Computed values

Compound, Symmetry, Case, Theory, Remark, Result
hafnon (HfSiO4), -, "Al_Si-V_O, charge 0, spin 1/2, about Cs symmetry, nucleus: Hf with 7 O at 2.05 to 2.24 Å, 3.64 Å from the atom with the most spin", r2SCAN on HSE06 geometries, -, local spin population from Voronoi analysis 0.165 electrons
clean Si(001)-2×1 with a top layer of P, -, "neutral In atom on Si's site, 2.36 nm² supercell", RPBE//r2SCAN+rVV10, r2SCAN+rVV10 missed its lab check; includes a rearrangement of the surface, "E_seg from layer 9 to layer 3 under a dimer row, negative if favourable 0.27 eV"
Si(CH2Cl)(CH3)2-OSiH3 cluster (model of a silylated oxide or low-k film) undergoing Si-O bond scission by water with H3PO4 assistance in aqueous solution, -, "3 extra explicit H2O, [etchant] = 1 M, direct route, no adduct", LC-ωPBE-D3(BJ)/SMD//B3LYP-D4, this method missed its lab check, "effective activation Gibbs energy at 25 °C (maximum rise above the lowest preceding minimum, reactants included) 102.8 kJ mol⁻¹; log10(k_Eyring/s⁻¹) per bond at 25 °C with 1 mol/L etchant -5.2"
ZrB2, P6/mmm, "La on Zr's site, rich limits set by the pure elements or spontaneous vacancies, ignoring other compounds", optB86b-vdW on r2SCAN geometries, not checked against measurements; may not be converged with the cell's size, "solution energy of La under Zr-rich conditions, relative to bulk La 4.09 eV; solution energy of La under B-rich conditions, relative to bulk La 0.93 eV"
α-cristobalite SiO2(101) surface with 4.9 single silanol groups per nm², -, "band of the O-H stretch of weakly hydrogen-bonded OH bonded to Si (2 modes per cell) at the reacting site after the step O-SiMe3* + ZrCl4 → O-ZrCl3* + SiMe3Cl (earlier: SiMe3(NMe2) binds at O-H and loses NMe2 as HNMe2), cell area 1.6 nm²", r2SCAN+rVV10, such values missed their lab check in r2SCAN+rVV10; the product may have lower forms, "ω_harm (lowest mode of the band) 3777 cm-1; harmonic vibrational frequency of the band's highest mode 3787 cm-1; harmonic frequency (E ⊥ surface) 3778 cm-1; band position (harmonic, electric vector parallel to the surface) 3784 cm-1"
Mo interface diffusion at the Ir(111) ∥ α-quartz SiO2(0001) CSL interface (O-terminated), -, "lattices matched 13:4 by surface cells, in-plane rotation 13.9°, SiO2 lattice strained to fit by -0.4% and -0.4%", r2SCAN meta-GGA, "this method missed its lab check; an idealized interface; metastable, as the host can rebuild around the defect", relative stability of the Mo interstitial/interstitialcy (energy above the lowest-energy Mo state there) 0.54 eV
InGaZnO4, P2/m, "N on O's site next to Si on Ga's site, with its cations ordered, on the O site with 2 Ga + 2 Zn neighbours at a mean 2.03 Å, net spin 1 μB at charge +1 and 0 μB at charge 0", HISS, such values missed their lab check, "vertical photoluminescence energy for electron capture at charge +1 0.52 eV; vertical photoionisation energy for electron release from charge state 0 3.23 eV; Eem^vert (h⁺ capture, initial q = 0) 0.82 eV; Franck-Condon photoionization energy for hole release from charge +1 3.52 eV"
vacant O site with 2 neighboring Hf exchanged for 2 Al near the boundary between an amorphous HfO2 film and the underlying amorphous In2O3, -, "2.0 Å deep in a-HfO2, measured from interface 1", HSE06 hybrid DFT, one site in one model, total spin magnetization in charge state 0 0.00 μ_B
elementary step Al(CH3)2Cl* → Al(CH3)Cl* + CH3* on NiAl(110) (Al/Ni termination) precovered with 8.5 CO per nm², -, surface cell area 0.94 nm², rev-vdW-DF2, "this method missed its lab check on clean surfaces' barriers; the barrier may be too high, as the path starts above the reactants' lowest state; it binds differently on the clean surface", ΔETS relative to the clean surface (gas-phase reference for both) 1.05 eV
β-phase Si3N4 (0001) surface functionalized with NH2 at 6.0 groups/nm² and NH at 6.0 groups/nm², -, "etch step (*N)SnF3 + HCl(g) → *NH + SnClF3(g) (HCl breaking the last Sn-N back bond; once the site has reacted with 2 HF; Sn in place of the reacting Si atom; the site also has a dative bond to *NH; the site also has a dative bond to *NH2), 1.50 nm² surface cell", transition-state theory on RPBE//r2SCAN+rVV10, r2SCAN+rVV10 missed its lab check on barriers; a higher saddle may lie on the way; the saddle covers only a later part of the step, "base-10 logarithm of the reaction rate in s⁻¹ per unoccupied site, starting from the gaseous reactant at 1 Torr and 250 °C -6.4; base-10 logarithm of the reaction rate in s⁻¹ per unoccupied site, starting from the gaseous reactant at 1 Torr and 600 °C -3.0"
hydroxyl-covered (0001) facet of hexagonal-phase La2O3 (10.0 OH/nm²), -, "band of the bend of OH bonded to three La (the highest in wavenumber of 4 such; one mode per cell) at the reacting site before the step O-H* + O-HfCl3* → (O)2HfCl2* + HCl (earlier: HfCl4 binds at O-H and loses Cl as HCl), cell area 1.2 nm²", DFT (PBEsol), such values missed their lab check in r2SCAN+rVV10; one of several forms of this termination, harmonic normal-mode frequency 733 cm-1
an extra Ir atom in amorphous Al2SiO5, -, "charge +1, mean over cells", PBEsol on r2SCAN geometries, not checked against measurements; a learned potential made the glass; a saddle is unconfirmed, Em for migration 10 Å away from the lowest-energy site 2.69 eV